Simulation summary

## gaseous AlMe(NMe2)2, name: bis(dimethylamido)(methyl)aluminium
r2SCAN-D4//ωB97X-D3(BJ) results
remark: not checked against measurements; the ion is at best metastable
EA_ad: -0.05 eV
vertical detachment energy of the anion: 0.76 eV

## 6-layer stack of H-MoTe2 in AbA BcB CaC AbA BcB CaC stacking, sites lettered from the bottom, anions in capitals
r2SCAN+rVV10 results
remark: not checked against measurements
atom-averaged electrostatic potential of layer 2 minus that of layer 1 (counting from the bottom): -44.8 mV
net electron transfer from layer 1 to the overlying layer 2: 1.44 ×10¹² cm⁻²
atom-averaged electrostatic potential of layer 3 minus that of layer 2 (counting from the bottom): -53.1 mV
net electron transfer from layer 2 to the overlying layer 3: 1.57 ×10¹² cm⁻²
atom-averaged electrostatic potential of layer 4 minus that of layer 3 (counting from the bottom): -53.4 mV
net electron transfer from layer 3 to the overlying layer 4: 1.58 ×10¹² cm⁻²

## gas-phase reaction Pd(hfac)2 + HF → PdF(hfac) + Hhfac, hfac: hexafluoroacetylacetonato
ωB97M(2)//PBE0-D3(BJ) results
remark: not checked against measurements
enthalpy of reaction at 298 K: 188.0 kJ/mol

## porous organosilicate glass (SiCOH) with two methyl groups to three Si (modelled as Si27C18O45H54), reaction Si-CH3 + HF → Si-F + CH4 of one molecule with one Si-CH3 bond, at one 1.84 Å bond picked as typical, with the attacked Si bonded to 3 O and 1 C, and the leaving C to 3 H and 1 Si at angles of 111°, 111° and 111° to the bond
PBE0-D3(BJ) on r2SCAN+rVV10 geometries results
remark: the same calculation in r2SCAN+rVV10 missed its lab check on reaction energies; the glass is a bond-switching model
E(reacted glass) + E(gas-phase by-product) − E(pristine glass) − E(gas-phase reactant): -1.35 eV

## gas-phase reaction TeH(OEt) → TeH2 + MeCHO
transition-state theory on PBE0-D3(BJ) results
remark: not checked against measurements
log10 of the first-order rate coefficient at the high-pressure limit, in s⁻¹, at 200 °C: -13.4
log10 of the first-order rate coefficient at the high-pressure limit, in s⁻¹, at 300 °C: -8.7
log10 of the first-order rate coefficient at the high-pressure limit, in s⁻¹, at 400 °C: -5.4

## theta-Al2O3, V(Al), charge +1, spin 1, on the Al site with 4 O at a mean 1.77 Å, about C1 symmetry, nucleus: O with 2 Al at 1.89 to 1.90 Å, with the most spin
hybrid DFT (HSE06) results
remark: the state is in doubt
¹⁷O isotropic hyperfine coupling constant: -23.7 MHz
anisotropic part b of the ¹⁷O hyperfine interaction (A∥ = a_iso + 2b): -66.8 MHz
oxygen-17 quadrupole coupling constant (QCC): -15.6 MHz
asymmetry parameter η: 0.22
Voronoi spin population of the atom: 0.905 electrons
PAW-sphere s spin population of the atom: 0.013 electrons

## reaction Ru(dmbd)* → Ru* + dmbd* on Ru(0001), dmbd: 2,3-dimethylbutadiene
optB88-vdW//rev-vdW-DF2 results
remark: this method puts whole depositions too far uphill
energy change of the surface reaction, each species adsorbed on its own: 0.08 eV

## gas-phase dissociative electron attachment e⁻ + B(vinyl)Cl2 → BCl2 + C2H3⁻
B2GP-PLYP-D3(BJ)//ωB97X-D3(BJ) results
remark: not checked against measurements
thermodynamic threshold energy at 0 K: 4.36 eV

## monoclinic HfO2 [P21/c], Ta on Hf's site next to interstitial H, charge 0, C1 symmetry, local vibrational mode: the 3rd highest of 3
DFT (r2SCAN) results
harmonic wavenumber shift Δν for ¹⁸O-for-¹⁶O substitution at a neighboring oxygen atom: -3.3 1/cm

## orthorhombic ZrSi2 [#63], 0.2 at.% excess Si
PBEsol + dilute-defect thermodynamics results
remark: the same calculation in r2SCAN missed its lab check on diffusion in compounds; a lower path may exist
Q_eff (E_f + E_m) for diffusion via Zr vacancies, ∥ a, 300 °C: 5.19 eV
total effective activation energy Q_a for diffusion parallel to the a axis by the Si antisite/vacancy defect pair at 300 °C, sum of formation and migration terms: 3.15 eV
total effective activation energy Q_a for diffusion parallel to the a axis by the Zr antisite/vacancy defect pair at 300 °C, sum of formation and migration terms: 8.94 eV
Q_2V,eff (∥ a, 300 °C), E_f,2V + E_m,2V: 4.32 eV
apparent activation energy of a-axis diffusion by the Zr interstitial mechanism at 300 °C, including defect formation and migration: 7.97 eV

## gas-phase reaction GeH2Et2 → GeHEt2 + H
PBE0-D3(BJ) results
BDE_298: 342.3 kJ/mol
ΔrS(298 K, 1 bar): 125 J/(mol K)

## amorphous InGaZnO4, O atom (bonded to 1 Ga and 2 Zn; 2.44 Å from the defect) at interstitial H (charge -1; as a hydroxyl; nearest metals Zn at 2.4 Å, Zn at 2.5 Å, Ga at 2.5 Å, Ga at 2.5 Å and In at 2.8 Å)
LAK on r2SCAN geometries results
remark: such values missed their lab check; a learned potential made the glass; metals trap two of the electrons, and in HSE06 such forms are almost never as stable as charge +1; the sign means little, as η is near 1
¹⁷O quadrupole coupling C_Q (eQV_zz/h): -4.09 MHz

## gaseous V(SH), name: (sulfanyl)vanadium
ωB97X-D3(BJ) results
Hirshfeld charge q(V): 0.25 e
net Hirshfeld charge on the hydrosulfide ligand: -0.25 e
spin population (Hirshfeld) of the vanadium atom: 3.96
Hirshfeld spin population on the sulfanyl ligand: 0.04

## CH2CNC(a) → CH2C(a) + CN(a) on the rhodium (111) surface
harmonic transition-state theory on rev-vdW-DF2 results
remark: this method missed its lab check on barriers
log10 k_f(200 °C) in s⁻¹: 7.8
log10 k_f(300 °C) in s⁻¹: 8.8
log10 k_f(400 °C) in s⁻¹: 9.6
log10(k_rev/s⁻¹) at 300 °C, per site at unit coverages: 3.9

## splitting of adsorbed Ta(NH2)F4 into adsorbed Ta(NH2)F3 and one fluorine adatom on the nitrogen-terminated (10-11) plane of epsilon-phase TaN
r2SCAN+rVV10//rev-vdW-DF2 results
remark: this method puts whole depositions too far uphill
energy change of the surface reaction, each species adsorbed on its own: -1.02 eV

## gas-phase reaction HfI4 + HF → HfFI3 + HI
CCSD(T)//PBE0-D3(BJ) results
enthalpy of reaction at 298 K: -32.3 kJ/mol

## an extra Ru atom in amorphous In2O3, mean over cells' lowest sites
DD-PBE0 on r2SCAN geometries results
remark: not checked against measurements; a learned potential made the glass; charge or spin leaves the guest in some cells; an electronic state is unsure; inside a band
ε(−/0) − E_v: 3.78 eV

## Fe (single atom) / free-standing pristine 1L GaSe
HSE06+rVV10 on r2SCAN+rVV10 geometries results
remark: not checked against measurements
out-of-plane migration barrier through the layer, starting at the deepest site: 1.67 eV

## cubic Cu [#225], Fe substituting for Cu at the unstable stacking fault for 1/6[11-2] slip on (111)
DFT (r2SCAN) results
remark: not checked against measurements
E_seg at the site nearest the fault plane, negative for binding: -0.011 eV
change in fault energy per 1% of sites, estimated for a dilute random solid solution: -0.8 mJ/m²

## beta-Si3N4 [P63/m], interstitial Au, in its lowest form at each charge
DFT (r2SCAN) results
remark: the supercell may bias an open shell's anisotropy; not checked against measurements
minimum principal component of the elastic dipole tensor for q = 0 (positive = expansive): 5.1 eV
middle principal value of the elastic dipole tensor P_ij at q = 0 (positive = expands the crystal): 10.2 eV
largest eigenvalue of the defect force-dipole tensor at charge 0 (positive when the defect expands the lattice): 10.2 eV

## the gas-phase dissociative ionization e⁻ + SiEtCl2 → SiEtCl + Cl⁺ + 2 e⁻
PBE0-D3(BJ)//ωB97X-D3(BJ) results
remark: not checked against measurements
thermodynamic threshold energy at 0 K: 16.53 eV

## SiH2CH3* → CH3* + SiH2* on the Si-terminated C49-TiSi2(021) surface (a < c < b)
harmonic transition-state theory on optB88-vdW//rev-vdW-DF2 results
remark: the same calculation in rev-vdW-DF2 missed its lab check on barriers
log10 k_f(200 °C) in s⁻¹: -2.9
log10 k_f(300 °C) in s⁻¹: -0.2
log10 k_f(400 °C) in s⁻¹: 1.7
log10(k_rev/s⁻¹) at 300 °C, per site at unit coverages: 0.8

## SiF2 adsorbed on Mo(111)
rev-vdW-DF2 results
minimum adsorbate–surface F–Mo distance: 2.28 angstrom
minimum adsorbate–surface Si–Mo distance: 2.52 angstrom
r(F–Si) within the adsorbate: 1.75 angstrom

## decomposition of chemisorbed or physisorbed CH3CH(CH3)NCHCH3 to surface-bound CH3CH(CH3)NCCH3 and H on Al/Ni-terminated NiAl(110)
harmonic transition-state theory on r2SCAN+rVV10//rev-vdW-DF2 results
remark: the same calculation in rev-vdW-DF2 missed its lab check on barriers
log10 k_f(200 °C) in s⁻¹: 9.1
log10 k_f(300 °C) in s⁻¹: 9.6
log10 k_f(400 °C) in s⁻¹: 9.9
log10(k_rev/s⁻¹) at 300 °C, per site at unit coverages: 5.7
log10 of the reaction probability per incident gas molecule at 300 °C: 0.0

## otherwise H-terminated Si(110), band of the Si-H stretch of SiH bonded to Ge and two Si (one mode per cell) at the reacting site before the step SiH2Cl2(g) → SiH2Cl* + Cl* (at two bonded surface atoms (bare Ge and bare Ge)), 1.3 nm² cell
r2SCAN+rVV10 results
harmonic wavenumber: 2129 1/cm
Morse-estimated fundamental ν_01: 2048 1/cm
harmonic wavenumber ν̃ of the deuterated analogue (D instead of H): 1531 1/cm

## cubic CoSi [#198], randomly distributed P_Si substitutional defects, 6.2 per 100 lattice sites, or 12% of the Si sites
LDA on PBEsol geometries results
DOS at E_F: 0.29 states/(eV atom)

## [Ni(C6H6O7)(H2O)3] dissolved in water, octahedral, triplet, ligand bound by 1 alcohol OH and 2 carboxyl O, protonated at carboxyl O and coordinated alcohol O; ligand, in any protonation state: citrate
ωB97M-V/SMD//B3LYP-D4 with no outer waters results
Ni IAO atomic charge: 1.38 e
intrinsic atomic orbital charge on the citrate ligand: -1.65 e
average IAO charge per water ligand: 0.09 e
IAO partial charge of the most positively charged hydrogen atom: 0.434 e
spin population at the Ni center: 1.76

## gaseous SiMe3(NCO)
PBE0-D3(BJ) results
μ: 3.16 D
ε_HOMO: -8.15 eV
theoretical HOMO/LUMO gap, ΔE_H-L: 7.77 eV
zero-point energy (ZPE): 327.4 kJ/mol
standard-state entropy at 298 K: 409 J/(mol K)
calculated harmonic wavenumber of the strongest IR absorption band: 2415 1/cm

## a-In-Ga-O (cation ratio In:Ga = 3:1), O atom (bonded to 4 In; 2.90 Å from the defect) at an O vacancy holding two H (charge 0; as two H on metals; the missing O was bonded to 3 In; nearest metals In at 1.9 Å, In at 2.1 Å, In at 2.1 Å, In at 3.7 Å and In at 3.7 Å)
DFT (r2SCAN) results
remark: not checked against measurements; a learned potential made the glass; with the core hole its sign may differ
initial-state O 1s core-level binding energy shift relative to the O average in the defect-free film: 0.11 eV
O 1s BE shift (initial state only, same atom, defective minus pristine): -0.01 eV

## hydroxylated monoclinic ZrO2 (-111) surface with a bridging OH density of 4.5 nm⁻², reaction C6H11* + H2 → C6H12 + H* at a full inhibitor layer of 3-hexyne (bound by hexyne + H* → C6H11*; 3.0 per nm²), 1.33 nm² cell
optB88-vdW//r2SCAN+rVV10 results
remark: r2SCAN+rVV10 missed its lab check on layers' densities and losses; the reference surface relaxed to a lower form
ΔE‡ relative to the separated reactants: 2.61 eV
ΔE_rxn (separated reactants → adsorbed products): -0.49 eV
net reaction energy with reactants and products at infinite separation: 0.32 eV
gaseous product desorption energy: 0.81 eV

## amorphous indium gallium zinc oxide with an atomic ratio of In:Ga:Zn = 5:1:3, Zn atom (neighbours O at 1.95, 1.98, 2.00 and 2.01 Å; H at 1.79 Å; nearest metal Ga at 2.84 Å; 1.79 Å from the defect) at interstitial H (charge 0; as H on metal; nearest metals Zn at 1.8 Å, In at 2.0 Å, In at 2.7 Å, Zn at 2.9 Å and Zn at 3.6 Å)
DFT (r2SCAN) results
remark: a learned potential made the glass; the structure isn't a minimum in HSE06; the isotropic part lacks core polarization; this form is never the stable one in HSE06
⁶⁷Zn isotropic hf coupling: -52.2 MHz
zinc-67 principal hyperfine parameter A of smallest magnitude: -39.1 MHz
intermediate-magnitude principal component of the zinc-67 hyperfine interaction: -48.0 MHz
⁶⁷Zn hyperfine tensor eigenvalue of greatest magnitude: -69.6 MHz

## a-Ga-Zn-O (cation ratio Ga:Zn = 1:2), O atom (bonded to 2 Ga and 1 Zn; 3.49 Å from the defect) at an O vacancy (charge +2; the missing O was bonded to 1 Ga and 2 Zn; nearest metals Zn at 2.1 Å, Ga at 2.5 Å, Zn at 2.5 Å, Ga at 2.6 Å and Ga at 3.7 Å)
DFT (r2SCAN) results
remark: such values missed their lab check; a learned potential made the glass
¹⁷O quadrupole coupling C_Q (eQV_zz/h): 4.63 MHz
electric field gradient asymmetry parameter: 0.18